| crystal | case | functional | remark | result |
|---|---|---|---|---|
| a 5-atom Re cluster on bare rutile TiO2(110) | lowest form found, unreacted with the surface | r²SCAN+rVV10 | this method missed its lab check; depends on the slab's thickness | ΔE per atom relative to bulk metal 2.77 eV; average binding energy per atom of the supported cluster, free-atom reference (positive = bound) 5.19 eV; fragmentation energy into adsorbed clusters of 3 and 2 atoms 3.20 eV |
| a 3-atom Pd cluster on bare Si(100), with buckled dimers (p(2×2)) | lowest form found, unreacted with the surface | rev-vdW-DF2 | the same calculation in r2SCAN+rVV10 missed its lab check; rests on an intact structure that is metastable against reacting with the surface; the flat form isn't level | ΔE per atom relative to bulk metal 0.00 eV; average binding energy per atom of the supported cluster, free-atom reference (positive = bound) 4.02 eV |
| Pd3 cluster on Ag(111) | lowest-lying isomer found, unreacted with the support | r²SCAN+rVV10 | this method missed its lab check; this method wrongly makes the bulk metal magnetic | ΔE per atom relative to bulk metal 0.99 eV |